r2SCAN+rVV10 with HSE06 band edges run on P4/nmm NdOBr(001) on P-3m1 TiS2(0001) (remark: 4f levels left out) finished: hole barrier from NdOBr into TiS2 = -1.63 eV, electron barrier from TiS2 into NdOBr = 3.25 eV
r2SCAN+rVV10 with HSE06 band edges run on yttrium antimonide (100) on top of germanium selenide (100) (remark: this method failed a lab check: a barrier's change between two metals on one substrate) finished: n-type Schottky barrier height = 0.816 eV, p-type Schottky barrier height = 0.516 eV
r2SCAN+rVV10 with HSE06 band edges run on copper diselenide (101) on top of CdZnTe2(100) [zincblende (110)], fit 4 (remark: this method failed a lab check: a barrier's change between two metals on one substrate) finished: n-type Schottky barrier height = 1.14 eV, p-type Schottky barrier height = 0.392 eV
r2SCAN+rVV10 with HSE06 band edges run on Fm-3m SrS(100) on Pm-3m CsPbBr3(100) finished: hole barrier from SrS into CsPbBr3 = -1.07 eV, electron barrier from CsPbBr3 into SrS = 1.32 eV
r2SCAN+rVV10 run on Fm-3m TaC(100) on P42/mnm CoF2(110) finished: minimum atom–atom distance between film and substrate = 2.14 Å, interface dipole Δ = -1.51 eV
a dielectric-dependent hybrid+SOC run on yttrium indium oxide/strontium zirconate interface on BiScO3(001) finished: hole barrier from YInO3 into SrZrO3 = 0.705 eV, theoretical band gap Eg of YInO3 = 4.78 eV, theoretical band gap Eg of SrZrO3 = 5.88 eV
r2SCAN+rVV10 run on silver(100) on sodium yttrium sulfide (10-14) (remark: this method failed a lab check: work of separation) finished: interfacial work of separation = 0.757 J/m^2
r2SCAN+rVV10 with HSE06 band edges run on LaPd3(100) on top of Ba2ZnAs2(010) (remark: this method failed a lab check: a barrier's change between two metals on one substrate) finished: n-type Schottky barrier height = 0.634 eV, p-type Schottky barrier height = 0.482 eV
r2SCAN+rVV10 with HSE06 band edges run on dicalcium nitride–ML indium monoselenide interface (remark: the sheet didn't stay whole; this method failed a lab check: a barrier's change between two contacts, against spectra) finished: n-type Schottky barrier height = 0.348 eV, p-type Schottky barrier height = 2.06 eV
r2SCAN+rVV10 run on ScNi2(111) on barium germanate (001) (remark: this method failed a lab check: work of separation) finished: interfacial work of separation = 1.06 J/m^2
r2SCAN+rVV10 run on F-43m CuCl(110) on Im-3 CoSb3(110) finished: minimum atom–atom distance between film and substrate = 2.25 Å
r2SCAN+rVV10 run on SnSb2Te4(0001) on silicon(110), fit 3 finished: interfacial work of separation = 0.908 J/m^2, minimum atom–atom distance between film and substrate = 2.59 Å, interface dipole Δ = -0.206 eV
r2SCAN+rVV10 run on Fd-3m LaRu2(100) on I41/a BaMoO4(001) (remark: this method failed a lab check: work of separation) finished: interfacial work of separation = 1.42 J/m^2
r2SCAN run on half-Heusler ScNiSb finished: mean atomic volume = 18.7 A^3/atom
r2SCAN+rVV10 run on B3 ZnO finished: magnetic moment = 0.00 μB per atom; vs measured: ZnO (P63mc): saturation moment per atom = 0.0045 μB (298 K, defect-induced, 480 nm sputtered oxygen-tuned film; thicker films diamagnetic, SQUID magnetometry)
r2SCAN+rVV10 with HSE06 band edges run on gallium germanium telluride (0001)/gallium arsenide (111)B junction finished: hole barrier from GaGeTe into GaAs = -0.557 eV, electron barrier from GaAs into GaGeTe = -1.06 eV
r2SCAN+rVV10 run on rhodium(100) on HoTl(100), fit 3 finished: interfacial work of separation = 4.95 J/m^2, minimum atom–atom distance between film and substrate = 2.77 Å, contact potential difference Φ(Rh) − Φ(HoTl) = 1.67 eV
r2SCAN+rVV10 run on lanthanum bismuthide (100) on Ga2AsP(100) [zincblende (110)] (remark: this method failed a lab check: work of separation) finished: interfacial work of separation = 0.718 J/m^2
r2SCAN+rVV10 with HSE06 band edges run on ruthenium(0001)/magnesium carbonate (10−14) stack finished: n-type Schottky barrier height = 2.82 eV
r2SCAN+rVV10 with HSE06 band edges run on RbTmS2(10-14)/aluminum nitride (11-20) junction (remark: 4f levels left out) finished: hole barrier from RbTmS2 into AlN = 0.579 eV, electron barrier from AlN into RbTmS2 = -1.88 eV
r2SCAN+rVV10 with HSE06 band edges run on P42/nmc ZrO2(001) on I41/a HfGeO4(001) finished: hole barrier from ZrO2 into HfGeO4 = 0.222 eV, electron barrier from HfGeO4 into ZrO2 = -0.329 eV
r2SCAN+rVV10 run on titanium nitride (100) on bismuth indate (110) (remark: this method failed a lab check: work of separation) finished: interfacial work of separation = 1.28 J/m^2
r2SCAN+rVV10 run on tin dioxide (100) on tantalum(V) nitride (001) finished: interfacial work of separation = 1.05 J/m^2, minimum atom–atom distance between film and substrate = 2.06 Å, interface dipole Δ = 0.857 eV
r2SCAN+rVV10 run on Cu3Sn(001) on copper aluminum diselenide (101) finished: minimum atom–atom distance between film and substrate = 2.37 Å, interface dipole Δ = -0.156 eV